Calculated properties

RPBE//rev-vdW-DF2 gives CH$_3$CH$_2$O* on Ru(0001) with C5H5 preadsorbed at 1.9 nm⁻² (surface cell area 1.59 nm²) (remark: the same calculation in rev-vdW-DF2 missed its lab check on clean surfaces) a formation energy relative to CH$_4$(g), H$_2$O(g) and H$_2$(g) of 2.17 eV.